Simulation summary

| formula | case | theory | remark | ΔBE(N 1s) vs. N bonded to 2 C and Si in SiH(NMe2)3(g) [eV] | N 1s core-level shift in the initial-state approximation, referenced to N bonded to 2 C and Si in gaseous HSi(NMe2)3 [eV] | final-state (screening) part of the N 1s shift (relative to N bonded to 2 C and Si in gaseous SiH(NMe2)3) [eV] |
|---|---|---|---|---|---|---|
| clean AlN(10$\bar{1}$0) surface | N atom (bonded to 2 C and Si) of intact adsorbed SiH(NMe2)3, θ = 1.08 nm⁻² | r2SCAN ΔSCF on r2SCAN+rVV10 geometries | not checked against measurements; at best metastable, as a reacted form is lower | 1.41 | 2.39 | -0.98 |